Computed values

Calculations on TaNb₃As₂P₂ in Pmm2 with HSEsol yield a computed band gap of 0.0 eV.
With DFT-r2SCAN, we obtain for Ni₃Fe in R3̄m (at 12 GPa) a net magnetic moment μ of 1.2 Bohr magnetons per atom. As measured, Ni3Fe (Cu3Au type, Pm-3m) at ambient pressure has a saturation moment per atom of 1.2 μB (0 K, ordered state).
Calculations on Sn2GeSi in P-4m2 (-1.5% biaxial strain in the (001) plane) with r²SCAN+rVV10 yield an E(ε) − E(0) of 4.252 meV per atom and an average in-plane normal stress (+ tensile, − compressive) of -1.661 GPa.
With DFT-r2SCAN, we obtain for FePtPd2 in Fm-3m (at 8 GPa) an average DOS within approximately ±0.2 eV of the Fermi level of 0.669 states/eV per atom, a Fermi velocity averaged over the Fermi surface of 3.418 10⁵ m/s, a spin polarization near E_F of -33.34 % and a maximum site-projected spin moment of 3.461 μ_B.